Computed values

Compound; Symmetry; System; Method; Remark; Result
gas-phase ligand transfer Al(N(CH3)2)3 + Si2H6 -> AlH(N(CH3)2)2 + CH3N(CH3)SiH2SiH3; -; -; r2SCAN-D4//ωB97X-D3(BJ); "not checked against measurements; the saddle lies below the separated products"; activation enthalpy ΔH‡ at 298 K for the singlet pathway from isolated reactants 11.6 kJ/mol
hexagonal La2O3; P-3m1, trigonal; Cr-on-La substitution (Cr_La), charge -1, spin 2, about C1 symmetry, nucleus: O with 1 Cr at 2.05 Å and 3 La at 2.36 to 2.38 Å, 2.05 Å from the atom with the most spin; PBEsol on HSE06 geometries; -; "¹⁷O Fermi contact term 1.21 MHz; anisotropic ¹⁷O hyperfine coupling constant b (A∥ = a + 2b) 1.12 MHz; ¹⁷O NQCC -2.12 MHz; spin density integrated over the atom's Voronoi cell 0.041 electrons"